We ran PBEsol + Boltzmann transport with a constant mean free path on Ni2TiSn in Fm-3m (r2SCAN structure) (remark: the same calculation in r2SCAN missed its lab check; the lattice has imaginary phonons at 295 K in one or more functionals) and found that its apparent carrier density from the size of the mean Hall coefficient at 295 K is 2.11 ×10²² cm⁻³ and its Hall mobility at 295 K per nm of mean free path is 2.29 cm²/(V s).